Simulation summary

We ran LAK on r2SCAN geometries on InAlP<sub>2</sub> (P-4m2) doped with silicon to 3.4×10²⁰ cm⁻³ (3.12% of the indium sites) (ordered alloy, periodic array of neutral dopants, at the undoped r2SCAN lattice, no spin-orbit coupling) (remark: the same calculation in HSE06 missed its lab check) and found that its optical effective mass along c (undoped host with as many electrons in rigid bands) is 0.331 m_e and its optical effective mass perpendicular to c (undoped host with as many electrons in rigid bands) is 0.555 m_e.